Task: estimate the rev-vdW-DF2 result for the reaction Ti(N(CH3)2)2(C2H5)Cl* → Ti(N(CH3)2)2Cl* + C2H5* on Al-terminated γ-TiAl(110).
Answer: Ti–C distance in the transition state, breaking bond 3.84 Å, modulus of the imaginary harmonic frequency of the transition structure on a rigid slab 68 cm-1, total net Bader charge of the adsorbed species in the TS geometry -1.93 e and ZPE correction to the forward barrier -0.08 eV

Q: What does rev-vdW-DF2 give for the reaction Ti(CH3)* → Ti* + CH3* on Si-terminated C54-TiSi2(111)?
A: The Ti–C distance in the transition state, breaking bond is 2.19 Å, the modulus of the imaginary harmonic frequency of the transition structure on a rigid slab is 34 cm-1, the total net Bader charge of the adsorbed species in the TS geometry is 0.63 e and the ZPE correction to the forward barrier is 0.02 eV.

Task: estimate the rev-vdW-DF2 result for the reaction Ti(N(CH3)2)2(C2H4)Cl* → Ti(N(CH3)2)2Cl* + C2H4* on Al-terminated Al3Ti(110) (remark: DFT didn't follow the whole path).
Answer: Ti–C distance in the transition state, breaking bond 2.15 Å, modulus of the imaginary harmonic frequency of the transition structure on a rigid slab 137 cm-1, total net Bader charge of the adsorbed species in the TS geometry -1.92 e and ZPE correction to the forward barrier -0.05 eV